Calculated properties

antifluorite potassium hexachloroplatinate(IV) by HSE06@PBE -> theoretical smallest direct gap 3.119 eV
Cs2AgSbCl6 double perovskite (Fm-3m) by DFT (r2SCAN) -> theoretical smallest direct gap 2.663 eV
tetragonal InBN₂ (P4̄m2), ε_biax = -3% in the (001) plane by DFT-PBE -> theoretical smallest direct gap 0.700 eV
B1 strontium sulfide, ε_biax = +3% in the (111) plane by GW (G0W0 from PBE) -> theoretical smallest direct gap 4.457 eV; vs experimental value: unstrained SrS (NaCl type, Fm-3m): smallest direct gap = 4.83 eV (single crystal, 2 K, direct gap at X point)